Relaxed structures from a DFT study of a recoiling B atom in BN; hexagonal BN structure, bonded to 3 N, 192-atom cell at 0 K, at r2SCAN+rVV10's lattice, 69° from pointing at a bonded neighbour, on a line that passes 0.7 Å from the B atom 4.3 Å ahead

They can include metastable forms, forms that only their symmetry keeps from distorting, and reference structures, such as a clean host or a free molecule. Many lattices were held, and may come from another functional. Learned potentials proposed many of the starting structures, and made any amorphous part.

A supercell after a recoil (96 B and 96 N atoms), relaxed in r2SCAN:
192
Lattice="0 0 12.9958 7.4954 8.6549 6.4979 -7.4954 8.6549 6.4979" pbc="T T T"
B 3.858 5.052 4.935
B -2.405 2.916 4.997
B -3.655 5.081 4.96
N -4.901 5.803 4.951
N -2.411 5.808 4.98
N 0.137 1.495 5.149
N -1.172 3.648 5.084
B -1.172 5.089 5.055
N 0.077 5.813 5.081
N 2.59 5.755 5.153
B 0.042 2.93 5.322
B 1.301 5.115 5.333
N 1.155 3.745 5.836
B 2.22 3.11 6.567
N 2.409 2.972 8.085
B -3.772 7.985 8.149
N -6.201 9.387 8.12
N -3.757 9.423 8.126
N -1.265 9.424 8.14
B -2.518 10.148 8.126
N -3.769 5.097 8.235
B -5.02 5.822 8.195
N -5.011 7.254 8.161
N -2.517 7.26 8.186
B -6.281 8 8.165
B -1.275 7.987 8.202
B 6.243 7.998 8.239
N 1.23 9.423 8.223
N 6.168 9.38 8.235
B -0.017 10.146 8.168
B 2.485 10.145 8.227
B 5.009 10.148 8.245
B -5.04 10.155 8.155
N -2.528 2.936 8.343
N 3.718 5.097 8.326
B -2.527 5.824 8.261
B 4.985 5.829 8.287
N -0.025 7.265 8.296
N 2.473 7.258 8.328
N 4.969 7.251 8.277
B 1.226 7.987 8.287
B 3.732 7.986 8.283
N 3.723 9.42 8.252
B -0.038 1.492 8.393
B -1.297 3.664 8.426
N -1.278 5.102 8.375
B -0.042 5.838 8.409
B 2.468 5.833 8.397
N -0.044 2.937 8.507
B 1.15 3.7 8.494
N 1.212 5.115 8.509
B -3.608 9.345 11.178
N -4.853 10.06 11.204
N -2.364 10.103 11.216
B -2.332 11.558 11.185
N -3.574 12.282 11.227
N -3.623 7.921 11.285
B -1.123 9.387 11.342
N -1.109 12.287 11.276
N -4.894 5.789 11.439
B -4.89 7.228 11.354
B -2.377 7.215 11.402
N -1.133 7.948 11.424
N -6.137 7.96 11.378
B -6.122 9.405 11.397
N 0.12 10.118 11.391
B 0.129 11.56 11.357
B 2.608 11.567 11.444
N 1.364 12.289 11.417
B -1.141 13.73 11.36
B 1.35 13.732 11.427
N -2.399 14.444 11.404
N 0.101 14.453 11.423
N 0.095 1.466 11.532
B -3.644 5.067 11.491
B 3.855 5.083 11.506
N -2.39 5.781 11.5
N 2.605 5.799 11.529
B 0.114 7.233 11.503
B 2.611 7.242 11.519
B 5.112 7.251 11.493
N 1.362 7.959 11.5
N 3.86 7.965 11.508
N 6.362 7.974 11.487
B 1.367 9.4 11.457
B 3.865 9.407 11.494
B 6.372 9.419 11.527
N 2.613 10.125 11.468
N 5.113 10.131 11.519
N 3.847 12.294 11.455
B -2.4 2.902 11.57
B 0.097 2.902 11.585
N -1.15 3.625 11.585
N 1.35 3.632 11.55
B -1.143 5.064 11.561
B 1.355 5.075 11.561
N 0.107 5.792 11.556
B -4.521 11.341 11.753
N -2.52 2.938 14.746
N 2.495 2.943 14.687
N -3.765 5.1 14.715
N 3.736 5.104 14.698
B -5.011 5.813 14.708
B -2.512 5.816 14.727
B 2.483 5.821 14.729
B 4.981 5.819 14.695
N -5.017 7.264 14.728
N -2.52 7.268 14.714
N -0.02 7.27 14.727
N 2.482 7.269 14.729
N 4.981 7.266 14.728
B -3.767 7.973 14.724
B -1.268 7.983 14.709
B 1.23 7.985 14.725
B 3.73 7.984 14.739
N -3.779 9.433 14.719
N -1.278 9.432 14.695
N 1.226 9.429 14.718
B -5.031 10.098 14.743
B -2.519 10.147 14.707
B -0.021 10.149 14.707
B 2.475 10.148 14.739
N -2.532 11.593 14.73
N -0.026 11.59 14.713
N 2.475 11.589 14.735
B -1.265 12.317 14.734
B 1.228 12.313 14.715
N -1.274 13.748 14.745
N 1.229 13.747 14.703
B -0.016 14.477 14.714
N -0.019 15.9 14.705
N -0.008 3.017 14.844
B -1.252 3.635 14.779
B 1.23 3.638 14.764
N -1.267 5.109 14.753
N 1.239 5.113 14.758
B -0.015 5.818 14.752
B -6.269 7.969 14.767
B 6.225 7.982 14.765
N -6.273 9.428 14.812
N 3.727 9.428 14.762
N 6.224 9.428 14.828
B 4.969 10.149 14.816
B -3.735 12.342 14.754
B 3.719 12.314 14.769
N -3.655 7.968 17.948
N -2.402 10.131 17.942
B 0.11 15.898 17.94
B -4.904 7.246 17.963
B -2.408 7.249 17.958
B 5.095 7.232 17.986
B 0.088 7.251 18.003
N 3.839 7.942 18.021
N -6.152 7.963 17.979
N -1.158 7.97 17.954
N 1.347 7.951 18.034
N 6.34 7.955 18.005
B -6.154 9.405 18.022
B -3.653 9.41 17.959
B -1.153 9.411 17.955
B 1.348 9.398 18.006
B 3.843 9.391 18.036
N -4.901 10.13 17.971
N 0.099 10.123 17.97
N 2.595 10.117 18.022
B -4.898 11.57 18.02
B -2.398 11.572 17.964
B 0.101 11.566 17.971
B 2.598 11.561 18.014
N -3.647 12.294 17.974
N -1.148 12.291 17.959
N 1.349 12.285 17.983
N 3.846 12.281 18.031
B -1.144 13.736 17.97
B 1.351 13.728 17.959
N -2.391 14.46 17.986
N 0.105 14.454 17.958
B 2.593 7.218 18.061
B 6.343 9.399 18.058
N 5.09 10.115 18.052
N -2.509 11.591 21.127
N -0.014 11.588 21.145
B -1.264 12.309 21.14
N 2.482 11.588 21.199
B -3.765 12.31 21.175
B 1.237 12.306 21.175
B 3.739 12.305 21.218
N -1.263 13.754 21.166
N 1.234 13.752 21.187
B -0.015 14.469 21.196
N -0.019 15.916 21.246
B 0.096 15.895 24.475
